With HSE, we obtain for a regular Si atom (as a self-trapping site) near the interface of SiO2 on Si(001) (model 4) (2.9 Å into the amorphous SiO2 from interface 1, at a site bonded to 4 O, Fermi level at the VBM of Si) (remark: one site in one model; not checked against measurements) an E_f(0) vs. as-built neutral site of 0.00 eV.
Calculations on thermally activated (plasma-free) ALD of NiSi2 on NiSi2(111) with Si termination, exposures in the order Ni(CH2CHCH2)2, Si2Cl6, H2 (doses: 10 Pa for 2 s then 100 Pa for 10 s then 100 Pa for 10 s, with 5 s purges) with a mean-field microkinetic model on RPBE//rev-vdW-DF2 (worse than guessing on published processes) (remark: this model missed its lab check; growth from the precursor alone may be false; the model has no sink for the precursor's carbon, so any that stays limits growth; saturation is unsure, as dense layers rebuild the surface; no growth of NiSi2; that may be false, as this functional puts deposition too far uphill) yield a net Ni growth per cycle at 100 °C of 0.0057 atoms/nm² and a net Si growth per cycle at 100 °C of 0.00 atoms/nm².
Calculations on an O atom (bonded to 2 In and 1 Ga; 3.10 Å from the defect) at an O vacancy (charge 0; the missing O was bonded to 2 In and 2 Ga; nearest metals In at 1.9 Å, Ga at 1.9 Å, Ga at 2.4 Å, In at 2.4 Å and In at 3.6 Å) in amorphous InGaZnO_x (In/Ga/Zn molar ratio 2/3/1) with r²SCAN (remark: not checked against measurements; a learned potential made the glass; with the core hole its sign may differ) yield an initial-state ΔBE(O 1s) vs. the O mean in the defect-free film of 0.30 eV and a ΔEB(O 1s, initial state) with respect to the same site in the defect-free cell of -0.01 eV.
Calculations on an N atom (bonded to 2 H and C, and to Mo of the surface; donating an H bond to O) of intact adsorbed (3-aminopropyl)triethoxysilane on bare Mo(110) (coverage 0.65 per nm²) with PBEsol ΔSCF on r2SCAN+rVV10 geometries (remark: not checked against measurements) yield a core-level N 1s binding-energy shift (relative to N bonded to 2 H and C in gaseous APTES, after adding the adsorbate-free surface's work function) of 0.24 eV.
With r2SCAN+rVV10, we obtain for the reaction GeCl2(g) + Cl* → GeCl3* (insertion in a surface bond) at a surface Sn atom next to Ge on Cl/Ge(001)-(2×1) (lateral cell area of 2.56 nm²) an interatomic distance of the newly created Ge-Sn bond in the reaction product of 2.63 Å and an interatomic distance of the newly created Ge-Cl bond in the reaction product of 2.15 Å.
With r2SCAN ΔSCF, we obtain for an O atom (neighbours Ga at 2.08 Å (which has 6 O), In at 2.12 Å (6 O), Ga at 2.19 Å (5 O), In at 2.28 Å (6 O); 3.9 Å from the defect) at interstitial H (charge -1; as H on metal; nearest metals Ga at 1.7 Å, Ga at 1.9 Å, Ga at 2.8 Å, Ga at 2.9 Å and In at 3.3 Å) in amorphous InGaZnO_x (In/Ga/Zn molar ratio 3/2/1) (remark: not checked against measurements; a learned potential made the glass; usually not the lowest form at this charge; without the cell's charged background, about 0.2 eV higher per unit of positive charge) an O 1s core-level binding energy shift relative to the O average in the defect-free film of -0.69 eV.
With HSE06 (partly with r2SCAN force constants) + T-matrix and Boltzmann transport, we obtain for Sn on Zr's site in monoclinic ZrO2 (P21/c) (neutral, 1e20 defects/cm³) (remark: the same calculation in r2SCAN missed its lab check; the host's anharmonic force constants fit less well than usual) a mean defect-induced phonon scattering rate at 1.5 THz of 2.5 ns⁻¹, a mean defect-induced phonon scattering rate at 2 THz of 12 ns⁻¹, a mean defect-induced phonon scattering rate at 3 THz of 73 ns⁻¹ and a mean defect-induced phonon scattering rate at 6 THz of 27 ns⁻¹.
Calculations on an In atom (neighbours O at 2.13, 2.13, 2.14, 2.20, 2.21 and 2.31 Å; nearest metal Ga at 3.00 Å; 5.85 Å from the defect) at an O vacancy holding one H (charge 0; as H on metal; the missing O was bonded to 1 In and 2 Ga; nearest metals Ga at 1.8 Å, Ga at 1.9 Å, In at 2.5 Å, In at 3.3 Å and Ga at 3.4 Å) in amorphous In-Ga-O with In:Ga = 1:2 with r²SCAN (remark: a learned potential made the glass; this form is never the stable one in HSE06) yield a s-like net spin within the atom's PAW radius of 0.002 electrons, a p-projected spin density integrated over the atomic PAW sphere of 0.002 electrons and a spin-up minus spin-down d occupation in the atom's PAW sphere of 0.001 electrons.
With rev-vdW-DF2, we obtain for solid Y(C17H29)2(BH4) (C17H29 has SMILES CC(C)(C)c1cc(C(C)(C)C)[c-](C(C)(C)C)c1) (molecular crystal, space group C2/c, Z = 2 in the primitive cell, hypothetical structure based on the Tm analogue) a mass density of 1.171 g/cc and a lattice parameter along the unique axis of 16.007 Å.
Calculations on the reaction between adsorbed Ru(CH3CH(CH2)CH3)Cl3 and adsorbed atomic hydrogen giving adsorbed RuCl3 and CH3CH(CH3)CH3 on the (110) surface of RuAl terminated by aluminum and ruthenium with RPBE//rev-vdW-DF2 (remark: this method puts whole depositions too far uphill) yield a ΔrE for separately adsorbed species of 0.19 eV.
Calculations on the recoil ejection of HfF from the surface of amorphous HfO2 with 6.7 OH per nm², then modified (OH replaced by F: 5.0 per nm²) (kick along the outward normal to the group HfF as a whole with ligands that it shared with its neighbours, which has 5 Hf-O and 1 F-Hf bonds to the surface and whose Hf lies 4.36 Å below the highest atom, 1.19 nm² cell at 0 K) with RPBE on r2SCAN geometries (remark: not checked against measurements; a learned potential made the glass) yield an E_removal (neutral HfF to infinite separation, unrelaxed) of 17.26 eV.
With r2SCAN-D4/SMD//B3LYP-D4, we obtain for the rupture of the Si–N linkage upon OH⁻ attack on Si(NH2)2(OH)–NHSiH3 (a molecular model of silicon nitride) in aqueous media (extra explicit waters: 2, etchant: 1 M, mechanism: associative) (remark: this method missed its lab check) a reactant-complex free energy at 25 °C, referenced to the free reactants of -9.9 kJ mol⁻¹, a Gibbs energy of activation for TS1 measured from the separated reactants (Si-O formation and H transfer, 25 °C) of 51.4 kJ mol⁻¹, a relative Gibbs energy of the intermediate adduct (25 °C, separated reactants taken as zero) of 15.1 kJ mol⁻¹, a free energy at 25 °C of the transition state TS2 for Si–N cleavage with 2-fold H transfer relative to the reactants at infinite separation of 40.2 kJ mol⁻¹ and a Gibbs free energy change from the separated reactants to the product complex at 25 °C of -36.5 kJ mol⁻¹.
With HSE, we obtain for F on O's site in ZrSiO4 (I41/amd) (charge 0, spin 1/2, about Cs symmetry, nucleus: Si with 4 O at 1.62 to 1.63 Å, 3.54 Å from the atom with the most spin) (remark: this charge is never the stable one) a Voronoi spin population of the atom of 0.002 electrons, a spin-up minus spin-down s occupation in the atom's PAW sphere of 0.001 electrons and a p-projected spin magnetization within the atom's PAW sphere of 0.001 electrons.
With rev-vdW-DF2//r2SCAN+rVV10, we obtain for the reaction O-H* + Y(MeCp)3 → O-Y(MeCp)2* + MeCpH (first ligand exchange) on hydroxylated α-Al2O3(0001), with 15.3 bridging OH per nm² (1.37 nm² cell) (remark: not checked against measurements; a ligand has slipped in that state) a binding energy of the reactant to the surface (negative if bound) of -0.88 eV.
With harmonic transition-state theory on optB88-vdW//rev-vdW-DF2, we obtain for the reaction Cu(CF3C(O)CC(CF3)O)(cod)* → Cu(cod)* + CF3C(O)CC(CF3)O* on Cu(111) (cod: 1,5-cyclooctadiene) (remark: the same calculation in rev-vdW-DF2 missed its lab check on barriers; a lower minimum than the products' lies just after the saddle; no saddle, as the path falls straight to the products) a log10 of the reverse rate constant in s⁻¹ at 300 °C, per site at unit coverages of 12.5.
With TASK on r2SCAN geometries, we obtain for O-substituted InSb (F-43m, 1.56% O occupancy on the Sb site, 2.3×10²⁰ cm⁻³) (periodic doping, neutral charge state, lattice vectors held at pristine r2SCAN+rVV10 values, SOC off) (remark: not checked against measurements) a shift of the valence band maximum on doping, referenced to the host atomic cores of -0.036 eV, a VBM spectral weight of 93 % and an O contribution to the valence band maximum of 0.4 %.
Calculations on SiH2I adsorbed on Ru/Si-terminated CsCl-type RuSi(110) precovered with 7.2 Cl per nm² (0.97 nm² cell) with rev-vdW-DF2 (remark: the surface itself rearranges; the layer rearranges into a higher form than its reference, and a lower one may exist) yield a q_ads (Bader) of 0.19 e, a change in surface work function after adsorption of -0.04 eV and a highest adsorbate normal-mode frequency (harmonic approximation) of 2166 1/cm.
With r2SCAN+rVV10, we obtain for Sn_3 cluster adsorbed on Ag(111) (no chemical reaction with the support) (remark: this method missed its lab check) a heaped or upright minus flat-lying energy difference of 1.23 eV.
With r2SCAN on HSE06 geometries, we obtain for a nearest-neighbor Be_Si–O_i pair in 4H-SiC (4H polytype, charge -1, spin 1/2, on the quasi-cubic site of Si, about Cs symmetry, nucleus: Si with 4 C at 1.81 to 1.88 Å, 1.81 Å from the atom with the most spin, mean of 2 alike) a Voronoi spin population of the atom of 0.004 electrons.
Calculations on a Nb_Rh center in RhAl (Pm-3m, No. 221) with optB86b-vdW on r2SCAN geometries yield a Nb site moment, m(Nb) of 0 μ_B.
Calculations on an O atom (bonded to 2 In and 2 Zn; 3.17 Å from the defect) at an O vacancy (charge 0; the missing O was bonded to 3 In and 1 Zn; nearest metals Zn at 1.6 Å, In at 2.1 Å, In at 2.3 Å, In at 2.8 Å and In at 2.9 Å) in amorphous InGaZnO_x (In/Ga/Zn molar ratio 5/1/6) with LAK on r2SCAN geometries (remark: such values missed their lab check; a learned potential made the glass) yield a ¹⁷O quadrupole coupling C_Q (eQV_zz/h) of 2.00 MHz.
Calculations on bismuth diffusion by exchange with a vacancy in Ti2N (P42/mnm, No. 136) (Ti-site species + V_Ti pair, chemical-potential range cut off by elemental precipitation or spontaneous vacancies, stability against other compounds not imposed) with optB86b-vdW on r2SCAN geometries (remark: the same calculation in r2SCAN missed its lab check; diffusion in real samples may be far faster) yield a Q with thermal equilibrium vacancies (Ti-rich limit) of 4.00 eV and a Q with thermal equilibrium vacancies (N-rich limit) of 1.83 eV.
Calculations on the reaction Si-O-H* + SiMe3(NMe2) → Si-O-SiMe3* + HNMe2 (next cycle's ligand exchange; following O-H* + SiCl4 → O-SiCl3* + HCl and then O-SiCl3* + H2O → O-SiCl2(OH)* + HCl and then O-SiCl2(OH)* + H2O → O-SiCl(OH)2* + HCl and then O-SiCl(OH)2* + H2O → O-Si(OH)3* + HCl; the grafted Si is bonded to one O of the surface) on α-cristobalite SiO2(101) with a single-silanol density of 4.9 nm⁻² (lateral cell size 1.63 nm²) with r2SCAN+rVV10 (remark: not checked against measurements) yield a binding energy of the reactant to the surface (negative if bound) of -0.97 eV, a reaction energy with reactants and products at infinite separation of -0.99 eV, an energy of reaction ΔEr at the most favourable site studied (reactants and products both separated) of -1.06 eV, an energy of the adsorbed products relative to the separated reactants, prior to desorption of -1.33 eV and an E_des of the gas-phase product of 0.34 eV.
Calculations on a shorted capacitor of wurtzite Al0.86B0.14N (0001) between Rh(111) electrodes (8 cation planes thick, ordered alloy with zigzag chains of the rarer cation, fcc Rh strained to fit the film, abrupt single-domain model) with r2SCAN+rVV10 (remark: the same calculation in HSE06 missed its lab check) yield an EC − EF at the interface that the polarisation points away from of 3.73 eV, a Schottky barrier for electrons ΦBn (P toward the contact) of 2.82 eV, a hole Schottky barrier height with polarization pointing away from the interface of 1.32 eV and a φBp at the interface where P points from the film into the electrode of 2.23 eV.
Calculations on Cd/h-BN free-standing monolayer with a pentagon-heptagon grain boundary, tilt angle 21.8°, homoelemental N-N bonds (one Cd atom) (adatom arriving from the upper side, at its relaxed position, 96-atom periodic layer) with HSE06+rVV10 on r2SCAN+rVV10 geometries (remark: the cell has a second, opposite boundary) yield a HOMO level, with the atom-side vacuum level as zero of -5.92 eV and a LUMO level, with the atom-side vacuum level as zero of -1.84 eV.
With ωB97X-D3(BJ), we obtain for the gas-phase conversion of WHCl4 to WH2Cl3 via protonolysis by H2 with release of HCl (remark: a structure keeps a stray imaginary mode) a d(W–H) of the new bond in the first product of 1.67 Å, a MBO of the newly formed W–H bond in product 1 of 0.92 and a Hirshfeld atomic charge of tungsten in product 1 of 0.44 e.
With r²SCAN, we obtain for a Fe_C center in cubic diamond (C) (lowest-energy configuration for each charge state) a charge-state transition level (0/−1) referenced to the VBM of 3.60 eV, a pressure coefficient of the (0/-1) charge transition level with respect to the valence band edge of 5 meV/GPa and a pressure coefficient of EC − ε(0/-1) of 0 meV/GPa.
Calculations on an excess Ru atom in non-crystalline Hf2Si2O5N2 (q = +1, cell-to-cell mean) with r²SCAN (remark: not checked against measurements; a learned potential made the glass; a lower path may be missing; an electronic state is unsure) yield an effective migration barrier over 10 Å, measured from the lowest site of 2.32 eV.
With rev-vdW-DF2, we obtain for gaseous Mn(C5H5)(C3H4)(CO)2 (C3H4 has SMILES C=C=C) (from the crystal with space group P21/c, 8 formula units per primitive cell) a dipole moment μ of 3.68 D and an average Mn–C bond length of 2.045 Å.
Calculations on Mo on Ge's site in rutile GeO2 (P42/mnm) (charge +1, spin 1/2, about D2h symmetry, nucleus: Ge with 6 O at 1.87 to 1.94 Å, 3.47 Å from the atom with the most spin, mean of 4 alike) with r2SCAN on HSE06 geometries yield a ⁷³Ge quadrupolar coupling constant of 17.2 MHz and a Voronoi spin population of the atom of 0.005 electrons.
Calculations on boron at the zinc position in ZnO (net charge +1 e) with r2SCAN + T-matrix (remark: not checked against measurements; the defect's scattering is probably a little low; a charged defect's resonance can depend on the cell's size) yield a lowest resonance frequency of phonon scattering from scattering phase shifts, sharp and broad resonances alike of 4.7 THz.
Calculations on interstitial H near the interfaces of the Si(001)/SiO2/Hf0.5Zr0.5O2 stack (2.3 Å into a-Hf0.5Zr0.5O2 from interface 2 (first SiO2-Hf0.5Zr0.5O2 interface), bonded to 1 O for q = +1, to 2 Hf for q = -1) with HSE (remark: one site in one model; one charge is only metastable; the glass itself may hold the carrier; includes a wider rearrangement of the stack; the H stays a proton, with its electrons on the stack's own atoms; not converged with the cell's size; this method missed its lab check) yield a thermodynamic transition level ε(+1/0) relative to the Si valence band maximum of 1.83 eV, a depth of the (+1/0) transition level below the Si conduction band edge of -0.70 eV, a thermodynamic transition level ε(+1/0) relative to the valence band maximum of amorphous SiO2 of 5.30 eV, a trap depth below the conduction band of amorphous SiO2, +1/0 transition of 2.17 eV, a thermodynamic transition level ε(+1/0) relative to the valence band maximum of amorphous Hf0.5Zr0.5O2 of 4.97 eV and a trap depth below the conduction band of amorphous Hf0.5Zr0.5O2, +1/0 transition of 0.34 eV.